Compound  Symmetry  Functional  Remark  E_form [eV atom⁻¹]
TiNbC2  R3m, No. 160  PBEsol+SOC  doubtful: it includes the strain energy of another functional's geometry  -0.57
TiNiCo4  F-43m, No. 216  r2SCAN+rVV10  doubtful  -0.10